DFT results

- HfTlS<sub>2</sub>Cl (P2<sub>1</sub>/m): r²SCAN+rVV10 energy separation ΔE to the next valence band 0.40 eV
- In<sub>6</sub>TlNa<sub>2</sub> (R-3m): DFT (r2SCAN) closest In–In contact distance 2.97 Å, nearest-neighbour Na–In distance 3.43 Å, nearest-neighbour Na–Tl distance 3.45 Å
- PuCdLiO<sub>5</sub> (C2/c): r²SCAN+U average Bader volume per Li atom 3.2 Å^3, average Bader volume per Cd atom 18.0 Å^3, average Bader volume per Pu atom 13.0 Å^3, average Bader volume per O atom 15.8 Å^3
- AgCu<sub>4</sub>Ca (F-43m): DFT (r2SCAN) mean net atomic charge of Ca from Bader analysis 1.35 e, mean net atomic charge of Cu from Bader analysis -0.25 e, mean net atomic charge of Ag from Bader analysis -0.33 e